NaBeAs in P63/mmc / DFT (PBEsol) (remark: doubtful) / εs 12.4
rhombohedral Ba2LaTaO6 in R-3 / DFT (PBEsol) / εs 51.3; vs experiment: Ba2LaTaO6 (phase not stated): static permittivity 37.1 (ceramic, microwave frequency)
CsCaP in P4/nmm, at 8 GPa / DFT-LDA (remark: doubtful) / εs 10.9
monoclinic Cs2ZrBr5Cl in Cm / DFT (r2SCAN) / εs 7.7